First-principles data

## tetragonal ZrHfSiGeO8 (space group I-4m2)
r2SCAN+D3(BJ)-ATM results
directionally averaged hole effective mass (harmonic mean): 2.764 mₑ
Γ-point frequency of the computational cell's topmost phonon branch: 985.5 cm^-1
mixing energy relative to HfZrGe2O8 and HfZrSi2O8 in the I-4m2 structure: 6.246 meV/atom

## PbCd5Te5S (space group R3)
r2SCAN results
directionally averaged hole effective mass (harmonic mean): 0.735 mₑ
G_VRH: 9.52 GPa
Hill Young's modulus EH: 26.26 GPa
stiffness matrix element C11: 49.10 GPa
stiffness matrix element C12: 35.73 GPa
stiffness matrix element C13: 25.10 GPa

## Rb2KNa3F6 (space group C2)
r2SCAN results
remark: doubtful
directionally averaged hole effective mass (harmonic mean): 3.660 mₑ

## KNa2Sc3Se6 (space group Cm)
vdW-DF3-opt2 results
directionally averaged hole effective mass (harmonic mean): 0.431 mₑ

## tetragonal Al2GaIn2N5 (space group I-4m2)
PBEsol results
directionally averaged hole effective mass (harmonic mean): 0.339 mₑ
G_VRH: 81.36 GPa
Hill Young's modulus EH: 210.4 GPa
stiffness matrix element C11: 307.9 GPa
stiffness matrix element C12: 63.26 GPa

## monoclinic CdMg2C3N6 (space group C2/m)
PBEsol results
directionally averaged hole effective mass (harmonic mean): 1.016 mₑ
G_VRH: 27.71 GPa
Hill Young's modulus EH: 76.17 GPa
Γ-point frequency of the computational cell's topmost phonon branch: 2107 cm^-1
mixing energy relative to MgCN2 and CdCN2 in the R-3m structure: 4.306 meV/atom
Hill-averaged Poisson ratio: 0.374

## monoclinic HfK2Cl2I4 (space group C2/m)
r2SCAN results
directionally averaged hole effective mass (harmonic mean): 0.996 mₑ

## monoclinic K2Te5 (space group C2/m)
r2SCAN results
directionally averaged hole effective mass (harmonic mean): 0.342 mₑ

## LuNa2GaS4 (space group I-4)
r2SCAN results
remark: doubtful
directionally averaged hole effective mass (harmonic mean): 3.262 mₑ

## SnSeS4 (space group P2/m)
r2SCAN+rVV10 results
remark: doubtful
directionally averaged hole effective mass (harmonic mean): 0.639 mₑ

## tetragonal MgIn2Te4 (magnesium indium telluride) (space group P-42m)
PBEsol+D3(BJ) results
directionally averaged hole effective mass (harmonic mean): 0.285 mₑ

## Ba2GeSiN4 (space group I-4)
PBEsol results
directionally averaged hole effective mass (harmonic mean): 1.039 mₑ
G_VRH: 51.02 GPa
Hill Young's modulus EH: 134.8 GPa
stiffness matrix element C11: 246.4 GPa
stiffness matrix element C12: 76.19 GPa

## orthorhombic HfGeO4 (hafnium germanate) (space group P2_12_12)
AM05 results
directionally averaged hole effective mass (harmonic mean): 1.558 mₑ

## tetragonal PtSnO4 (space group I4_1md)
PBEsol results
directionally averaged hole effective mass (harmonic mean): 2.017 mₑ

## Mg5OSe4 (space group I-4m2)
optB86b-vdW results
directionally averaged hole effective mass (harmonic mean): 1.454 mₑ

## RaCaPd2O6 (space group P3m1)
LDA results
directionally averaged hole effective mass (harmonic mean): 2.655 mₑ